With PBEsol ΔSCF on r²SCAN+rVV10 geometries, we obtain for a surface Ti atom (bonded to 8 Si, and to P of the adsorbate; level with the adsorbate-free surface's top heavy atom) beside intact adsorbed PH3 on clean (001) face of TiSi₂ in the C54 structure (adsorbed at an areal density of 0.64/nm²) (remark: its lab check passed, but had no case like this; the thin slab distorts; the surface is metastable, as it has a lower form; at best metastable, as a reacted form is lower) a Ti 2p3/2 binding energy shift relative to the substrate peak of 0.33 eV. Calculations on Va_Zn–In_Zn in B4 zinc(II) oxide (charge +1, spin 1, about Cs symmetry, nucleus: In with 4 O at 1.99 to 2.14 Å, part of the defect, 4.57 Å from the atom with the most spin) with r²SCAN on HSE06 geometries (remark: the sign means little, as η is near 1) yield a NQCC of ¹¹⁵In of 217 MHz. With r²SCAN+rVV10, we obtain for an isolated Mo adatom on a pseudomorphic Au monolayer on W(110) (remark: the added element's arrangement is assumed) a shortest distance to an Au atom at the transition state of the lowest-barrier hop of 2.70 Å, an adatom height at the transition state of the easiest hop, relative to the clean surface's outermost atom of 2.24 Å, a Bader charge at the saddle point for the most favorable hop of 0.58 e and an absolute value of the Hirshfeld-projected spin moment on the adatom, easiest-hop TS of 4.34 μB. With HSE06 on r²SCAN+rVV10 geometries, we obtain for Ca and Ta co-doped wurtzite AlN (4.17% and 2.08% of cation sites, respectively) (no applied stress, one quasirandom Al₄₅Ca₂TaN₄₈ supercell, lowest-energy route found for polarity inversion of 48 f.u., path unconstrained) a calculated E_gap (at the transition state) of 4.08 eV. Calculations on InNi₂Y₂ in Cmmm (crystal structure from r2SCAN, cell edges c, a, b in order of increasing length) with r²SCAN+SOC + Boltzmann transport with a constant mean free path (remark: the same calculation in r2SCAN missed its lab check; a component's sign depends on the scattering that is assumed; so anisotropic that a polycrystal's value can lie far from the mean) yield an ordinary Hall coefficient for B ∥ a and ω_cτ ≪ 1 at 295 K (R_H < 0 for electrons) of -2.90 ×10⁻¹⁰ m³/C, an ordinary R_H at 295 K (H ∥ b, low-field limit, negative if electron-like) of 0.318 ×10⁻¹⁰ m³/C, a low-field ordinary Hall coefficient R_H at 295 K for B ∥ c of 0.368 ×10⁻¹⁰ m³/C and an ordinary Hall coefficient R_0 in the weak-field limit at 295 K, averaged over directions (negative for electron-like carriers) of -0.738 ×10⁻¹⁰ m³/C. With ωB97M-V//ωB97X-D3(BJ), we obtain for the gas-phase dissociative electron attachment e⁻ + AlH(vinyl) → Al(vinyl) + H⁻ (remark: not checked against measurements) a 0 K thermochemical limit for the reaction of 1.06 eV. With HSE06, we obtain for substitutional Cl on the O site in amorphous Ga-Zn-O (Ga:Zn = 2:1) (O site, pre-defect bonds to Ga of 1.86/1.92/2.02 Å, E_F = E_C, vs. ½Cl₂ and ½O₂) (remark: a learned potential made the glass; not checked against measurements; one site in one model) an energy of formation for charge state +1 of 2.43 eV and an energy of formation for charge state -1 of 2.50 eV. With PBEsol, we obtain for Zn₅Ca in P6/mmm (remark: not checked against measurements) a G/A (ballistic) across (0001) of 0.585 ×10¹⁵ S/m², a G/A (ballistic) across (101̄0) of 0.577 ×10¹⁵ S/m², a G/A (ballistic) across (112̄0) of 0.606 ×10¹⁵ S/m², a G/A (ballistic) across (101̄1) of 0.671 ×10¹⁵ S/m² and an orientation-averaged ballistic conductance per unit area of 0.640 ×10¹⁵ S/m². With harmonic transition-state theory on optB88-vdW//rev-vdW-DF2, we obtain for the reaction Ru(C6H6)(chd)* → Ru(C6H6)* + chd* on Ru(0001) precovered with 7.5 H per nm² (1.59 nm² cell, chd: 1,3-cyclohexadiene) (remark: the same calculation in rev-vdW-DF2 missed its lab check on clean surfaces' barriers; only an estimate, as no saddle converged; may be too fast, as any rise to the separated fragments isn't counted) a log10 of the rate constant of the forward reaction in s⁻¹ at 200 °C of -19.8, a log10 of the rate constant of the forward reaction in s⁻¹ at 300 °C of -13.9, a log10 of the rate constant of the forward reaction in s⁻¹ at 400 °C of -9.7 and a log10(s_r) at 300 °C, with s_r the reactive sticking coefficient without blocking by the layer of -18.3. Calculations on AbA BcB CaC AbA BcB CaC AbA BcB-stacked 8-layer MoS₂ (stacking notation starts at the bottom, capitals mark anions) with HSE06 on r²SCAN+rVV10 geometries (remark: not checked against measurements) yield a ⟨φ⟩_2 − ⟨φ⟩_1 (layer averages of the electrostatic potential at the atoms, numbered from the lowest layer) of -43.6 mV, a ⟨φ⟩_3 − ⟨φ⟩_2 (layer averages of the electrostatic potential at the atoms, numbered from the lowest layer) of -52.0 mV, a ⟨φ⟩_4 − ⟨φ⟩_3 (layer averages of the electrostatic potential at the atoms, numbered from the lowest layer) of -52.5 mV, a ⟨φ⟩_5 − ⟨φ⟩_4 (layer averages of the electrostatic potential at the atoms, numbered from the lowest layer) of -52.7 mV, a ⟨φ⟩_6 − ⟨φ⟩_5 (layer averages of the electrostatic potential at the atoms, numbered from the lowest layer) of -52.6 mV and a ⟨φ⟩_7 − ⟨φ⟩_6 (layer averages of the electrostatic potential at the atoms, numbered from the lowest layer) of -52.6 mV. With r2SCAN, we obtain for an O vacancy near where SiO₂ meets the (112̄0) face of 4H-SiC (3.1 Å into the amorphous SiO2 from interface 1, at a site bonded to 2 Si, Fermi level at the VBM of 4H-SiC, against O2 molecules) (remark: one site in one model; not checked against measurements) a formation energy for a defect charge of 0 of 5.22 eV. With PBEsol on r²SCAN+rVV10 geometries, we obtain for a freestanding 6-cation-layer (2̄01) slab cleaved from bulk C2/m β-Ga₂O₃ (indices based on a 12.2 × 3.0 × 5.8 Å unit cell, 2×1 supercell, coverage of 2 NH₃ per 45 Å² on each side) (remark: not checked against measurements) a surface energy γ (mean of both faces, relative to the crystal and free NH3 at 0 K) of 0.12 J/m2, an energy relative to the bulk β (C2/m) phase and free NH3 at 0 K of 27.7 meV per cation and a [E(slab + n NH₃) − E(bare slab) − n E(NH₃)]/n of -1.114 eV.